Simulation summary

crystal  symmetry  case  theory  result
alpha-Al2O3  R-3c  Ga on Al's site next to Mg on Al's site, charge +2, spin 3/2, about C1 symmetry, nucleus: Mg with 6 O at 1.89 to 2.22 Å, part of the defect, 3.25 Å from the atom with the most spin  PBEsol on HSE06 geometries  magnesium-25 quadrupole coupling constant eQV_zz/h 14.2 MHz; net unpaired spin inside the atomic Voronoi polyhedron -0.001 electrons
MgO  -  Ag dopant on a Mg site, charge 0, spin 1/2, about D4h symmetry, nucleus: Mg with 6 O at 1.99 to 2.12 Å, 4.25 Å from the atom with the most spin, mean of 4 alike  DD-PBE0 on HSE06 geometries  magnesium-25 quadrupole coupling constant eQV_zz/h -5.72 MHz; net unpaired spin inside the atomic Voronoi polyhedron 0.002 electrons
GaN  -  Ca dopant on a Ga site adjacent to a Mg dopant on a Ga site, charge 0, spin 1, about C1 symmetry, nucleus: Mg with 4 N at 2.00 to 2.09 Å, part of the defect, 2.09 Å from the atom with the most spin  HSE  magnesium-25 quadrupole coupling constant eQV_zz/h 11.3 MHz; EFG asymmetry parameter η 0.31; net unpaired spin inside the atomic Voronoi polyhedron 0.001 electrons; s-orbital spin population in the atom's PAW sphere -0.002 electrons; integrated p spin density inside the atomic PAW sphere -0.001 electrons; d-orbital spin population in the atom's PAW sphere 0.002 electrons
BN  F-43m  Mg on B's site next to a vacancy of N, charge -1, spin 1/2, about Cs symmetry, nucleus: Mg with 3 N at 1.93 to 1.95 Å, part of the defect, 2.28 Å from the atom with the most spin  r²SCAN on HSE06 geometries  magnesium-25 quadrupole coupling constant eQV_zz/h -12.7 MHz; net unpaired spin inside the atomic Voronoi polyhedron 0.077 electrons
4H-SiC  P6_3mc  Mg dopant on a Si site adjacent to a P dopant on a C site, 4H polytype, charge 0, spin 1/2, on the quasi-cubic site of C and the quasi-cubic site of Si, about Cs symmetry, nucleus: Mg with 4 C at 2.03 to 2.53 Å and 1 P at 2.34 Å, part of the defect, 2.13 Å from the atom with the most spin  HSE  magnesium-25 quadrupole coupling constant eQV_zz/h -16.9 MHz; EFG asymmetry parameter η 0.53; net unpaired spin inside the atomic Voronoi polyhedron 0.051 electrons; s-orbital spin population in the atom's PAW sphere -0.001 electrons; integrated p spin density inside the atomic PAW sphere 0.016 electrons; d-orbital spin population in the atom's PAW sphere 0.007 electrons